Computed values

[GGA-PBEsol] DyCo2Si2 in I4/mmm, #139, (100) facet, 7.7-Å-thick slab: net magnetic moment μ = 1.0 μB per atom
[mBEEF] Ru3Co in P6_3/mmc, #194, (10-10) facet, 9.1-Å-thick slab: net magnetic moment μ = 0.5 μB per atom
[r²SCAN] MnRhNiAl in F-43m, #216: net magnetic moment μ = 1.2 μB per atom
[HSE] NbVO4 in Cmcm, #63: net magnetic moment μ = 0.3 μB per atom